Q: What does r2SCAN meta-GGA give for the recoil ejection of HfCl from the surface of aminated monoclinic HfO2(001), with 3.8 bridging NH2 and 3.8 bridging OH per nm², then modified (NH2 replaced by Cl: 3.8 per nm²) (kick along the outward normal to the entire HfCl group with the ligands it shares with neighbours, 5 Hf–O and 1 Cl–Hf surface bonds, Hf 2.26 Å beneath the top atom, cell area 1.06 nm², 0 K) (remark: not checked against measurements)?
A: The ΔE for removal of neutral HfCl to infinity (all atoms frozen) is 19.98 eV.

Task: estimate the r2SCAN meta-GGA result for the recoil ejection of CuN from the surface of initially bare Cu(111), then modified (added N: 4.6 per nm²) (kick along the outward normal to the group CuN as a whole with ligands that it shared with its neighbours, which has 8 Cu-Cu, 1 Cu-N and 3 N-Cu bonds to the surface and whose Cu lies 0.27 Å below the highest atom, 0.66 nm² cell at 0 K) (remark: this method missed its lab check on differences between elements' cohesive energies).
Answer: ΔE for removal of neutral CuN to infinity (all atoms frozen) 7.08 eV

Task: estimate the PBEsol on r2SCAN geometries result for the recoil ejection of MoS from the surface of initially bare Mo(110), then modified (added S: 1.2 per nm²) (kick along the outward normal to the group MoS as a whole with ligands that it shared with its neighbours, which has 10 Mo-Mo and 3 S-Mo bonds to the surface and whose Mo lies 1.66 Å below the highest atom, 0.84 nm² cell at 0 K) (remark: the same calculation in r2SCAN missed its lab check on differences between elements' cohesive energies).
Answer: ΔE for removal of neutral MoS to infinity (all atoms frozen) 12.96 eV

Q: What does RPBE on r2SCAN geometries give for the recoil ejection of Cl from the surface of initially bare TiN(111), ending in Ti, then modified (N replaced by 3 Cl: 1.1 per nm²) (outermost Cl atom with 3 Cl-Ti bonds to the surface, recoil along the outward surface normal, 0.93 nm² cell, 0 K) (remark: not checked against measurements)?
A: The unrelaxed binding energy of Cl (cost of removal as a neutral atom, all atoms fixed) is 4.52 eV.

Q: What does RPBE on r2SCAN geometries give for the recoil ejection of SiF3 from the surface of Si(100)-(2×1), with one H on each dimer atom, then modified (added HF: 5.1 per nm²) (kick along the outward normal to the group SiF3 as a whole, which has 1 Si-Si bond to the surface and whose Si lies 1.48 Å below the highest atom, 1.18 nm² cell at 0 K) (remark: the same calculation in r2SCAN missed its lab check on differences between elements' cohesive energies)?
A: The ΔE for removal of neutral SiF3 to infinity (all atoms frozen) is 2.82 eV.

Q: What does RPBE on r2SCAN geometries give for the recoil ejection of H from the surface of α-Al2O3(0001) covered by 15.3 bridging OH groups per nm² (outermost H atom with 1 H-O bond to the surface, recoil along the outward surface normal, 1.37 nm² cell, 0 K) (remark: not checked against measurements)?
A: The unrelaxed binding energy of H (cost of removal as a neutral atom, all atoms fixed) is 4.78 eV.